r2SCAN meta-GGA run on CuGa5 (Cmmm, No. 65) finished: 3d orbital population per Cu atom (occupied states) = 9.7, centre of gravity of the occupied Cu 3d states with respect to the Fermi energy = -4.11 eV, 4s orbital population per Ga atom (occupied states) = 1.2, centre of gravity of the occupied Ga 4s states with respect to the Fermi energy = -5.90 eV, 4p orbital population per Ga atom (occupied states) = 1.9, centre of gravity of the occupied Ga 4p states with respect to the Fermi energy = -4.12 eV
HSE06 hybrid DFT run on Ba2TmO3F (P4/nmm, No. 129) (remark: 4f levels left out) finished: calculated bandgap energy = 4.98 eV
r2SCAN + SOC run on AsHS2 (Pna2_1, No. 33) finished: valence-band spin splitting Δv = 24 meV, SOC-induced conduction-band spin splitting = 41 meV
r2SCAN meta-GGA run on Na2PdSnF8 (P-1, No. 2) finished: calculated bandgap energy = 1.69 eV